PBE run on ZrTaCoSi2 in I-4m2, tetragonal, (001) plane strained biaxially by -3% finished: net moment = 0.34 μB/atom
SevenNet-l3i5+D3(BJ) (machine-learned potential) run on LaScTa2O8 in P2, monoclinic finished: lowest optical phonon at the zone centre (negative if imaginary) = 52.85 cm⁻¹
rSCAN run on ordered GeS0.25Se0.75 in Pm, monoclinic, (001) plane strained biaxially by +3.6% finished: theoretical smallest direct gap = 1.267 eV
PBEsol run on SnSi5 in P3m1, trigonal finished: theoretical band gap = 0.00 eV
r2SCAN run on ordered Cd0.25Zn0.75S0.75Se0.25 in Cm, monoclinic, (001) plane strained biaxially by +1.6% finished: static permittivity = 9.1
GW (G0W0@LDA) run on B2 CsI, (110) plane strained biaxially by -1.2% finished: theoretical band gap = 5.49 eV; vs measured: unstrained CsI (Pm-3m): band gap = 6.4 eV
MACE-MPA-0 (machine-learned potential) run on Zn6Te5Se in P31m, trigonal finished: volume = 28.8 Å³/atom
LDA run on CuAl in R-3m (remark: doubtful) finished: mean Fermi velocity = 7.760 10⁵ m/s